compound & system & theory & remark & result \\
\hline
isolated neutral Mg–Tl diatomic system & head-on impact, CM-frame energies, lowest electronic state obtained & scalar-relativistic r²SCAN & not checked against measurements; lacks spin-orbit coupling, which matters here & distance of closest approach (at 1 eV) 2.196 Å; distance of closest approach (at 3 eV) 1.972 Å; distance of closest approach (at 10 eV) 1.647 Å; distance of closest approach (at 30 eV) 1.348 Å; distance of closest approach (at 100 eV) 1.055 Å; distance of closest approach (at 300 eV) 0.805 Å \\
glassy phosphosilicate network of composition Si32P4O74 with 0.125 P atoms per Si & reaction Si-O + HBr → Si-Br + H-O of one molecule with one Si-O bond, representative scissile bond of 1.62 Å, attacked Si center 4-fold coordinated by O, departing O 2-fold by Si with a bond angle of 148° & rev-vdW-DF2 on r²SCAN+rVV10 geometries & not checked against measurements; the glass is a bond-switching model & energy of the molecule beside the bond before it reacts (relative to the free gas and the empty glass) 1.00 eV \\
InGaZnO4 (amorphous, low density, 5.53 g/cm³) & O atom (bonded to 1 In, 1 Ga and 1 Zn at 1.80 to 2.17 Å), non-defective cell, melt-quench realization 4 & HSE06 on r²SCAN geometries & such values missed their lab check; a learned potential made the glass & quadrupole coupling C_Q of ¹⁷O 4.91 MHz \\
gas-phase reaction HfH(OMe)3 → HfH(OMe)2 + OMe & - & ωB97M-V//PBE0-D3(BJ) & not checked against measurements & bond dissociation enthalpy at 298 K 514.4 kJ/mol; Gibbs energy of reaction at 298 K and 1 bar 462 kJ/mol; Gibbs energy of reaction at 500 K and 1 bar 424 kJ/mol; Gibbs energy of reaction at 700 K and 1 bar 386 kJ/mol \\
C2H2 adsorbed on Si-terminated C49-TiSi2(021) (axes a < c < b) & - & RPBE//rev-vdW-DF2 & the same calculation in rev-vdW-DF2 missed its lab check & adsorption energy (negative if bound) -1.76 eV; formation energy (against CH4(g) and H2(g)) 2.77 eV \\
dissociative ionization of gaseous HfH3Cl into HfH3 + Cl⁺ + 2 e⁻ by electron impact & - & r²SCAN-D4//ωB97X-D3(BJ) & not checked against measurements & thermochemical threshold energy at 0 K 18.63 eV \\
gas-phase reaction Si2H6 + H2O → SiH3(OH) + SiH4 & - & transition-state theory on ωB97M-V//PBE0-D3(BJ) & not checked against measurements; the barrier from the reactants' complex may be much higher & log10 of the rate per molecule in s⁻¹ under 100 Pa of the co-reactant (200 °C) -14.2; log10 of the rate per molecule in s⁻¹ under 100 Pa of the co-reactant (300 °C) -11.1; log10 of the rate per molecule in s⁻¹ under 100 Pa of the co-reactant (400 °C) -8.9 \\
second transition state in the aqueous cleavage of the Si-N bond of Si(OH)3-NHSiH3 (a cluster model of silicon nitride) by HF2⁻ with NH4⁺ & 3 further explicit waters, etchant at 1 mol/L, its parts already together, associative path; at this point: H transfer & B3LYP-D4/C-PCM & - & Si-N distance (bond to the leaving group) 1.809 Å; magnitude of the imaginary frequency 937 cm-1 \\